DFT results

1. rhombohedral NaBa4YIr2O12 (R-3m, No. 166): r²SCAN energy to give off O2 3.75 eV per molecule, mass that the first step gives off as O2 2.6 %
2. orthorhombic Y3MoN5 (Pbcn, No. 60): r²SCAN magnetic moment 0.0 μB/atom